First-principles data

zinc-blende GaP (space group F-43m), Ru substituting for Ga, 1 in 27 by DD-r2SCANH → largest on-site spin moment 0.368 μB
Ba5CrN5 (space group C2/m), La substituting for Ba (site 2 of 4), 1 in 20 by hybrid DFT (HSE06) → calculated widest band gap in the vicinity of the Fermi level 0.622 eV, calculated energy gap between occupied and unoccupied states 0.000 eV, total spin magnetic moment of the cell 1 μB, largest on-site spin moment 0.056 μB
SrIrSi (space group P213, No. 198), (001) face, 12.9 Å film by SOGGA → work function φ 2.88 eV
Al4InAs2Sb3 (space group Cm, No. 8) by DFT (PBEsol) → ΔHf -0.19 eV/atom
Nb4NiInC2 (space group P-6m2, No. 187), Co_Ni, 1 in 4 by hybrid DFT (HSE06) → substitution energy 0.88 eV
NbFe4B2 (space group Cmmm, No. 65), (100) face, 6.7 Å film by DFT (PBEsol) → magnetic moment 0.73 Bohr magnetons per atom
MgRuO4, film, in (001) orientation,, about 8 Å thick ({101} on the underlying tetragonal axes), with S for the outermost O by hybrid DFT (HSE06) (remark: doubtful) → calculated VBM–CBM gap 0.88 eV
Ta8Pt (space group Fmmm, No. 69), Zr_Ta (next to 8 Ta), 1 in 32 by r2SCAN+D3(BJ) (remark: doubtful: it includes the strain energy of another functional's geometry) → substitution energy 0.54 eV
Ru3RhAl4 (space group I4/mmm), (100) surface, 6.3 Å film by DFT (PBEsol) → surface energy γ 2.52 J m⁻²
Sc2MoSi2 (space group P4/mbm, No. 127), (100) face, 10.0 Å film by DFT (r2SCAN) → calculated VBM–CBM gap 0.00 eV
CsKO (space group C2/m, No. 12), neutral V_K, 36-atom cell by DFT (PBEsol) → calculated widest band gap in the vicinity of the Fermi level 0.862 eV, calculated energy gap between occupied and unoccupied states 0.000 eV
FeCo2Pt (space group I-4m2, No. 119), (100) face, 7.2 Å film by BEEF-vdW → magnetic moment 1.74 Bohr magnetons per atom